Simulation summary

PBEsol predicts that monoclinic Co3PdNi4 [#12] (+2% biaxial strain in the (100) plane) has a lattice constant a of 7.825 Å, a lattice constant b of 3.569 Å, a lattice constant c of 7.166 Å, a density of 9.647 g/cm³, a mean distance to the nearest neighbour of 2.430 Å and a shortest distance from Pd to its first shell of neighbours of 2.520 Å.